With DFT (PBEsol), we obtain for the band of the symmetric C-H stretch of CH2 bonded to C and Si (one mode per cell) at the reacting site before the step O-H* + O-Si(nPr)Cl2* → (O)2Si(nPr)Cl* + HCl (earlier: Si(nPr)Cl3 binds at O-H and loses Cl as HCl) on amorphous SiO₂ surface carrying 4.1 × 10¹⁴ OH/cm² (lateral cell size 1.5 nm²) (remark: not checked against measurements; one small patch, and a learned potential made the glass; rough, from few k-points) an IR intensity per cell summed over both in-plane directions of 4.8 km/mol.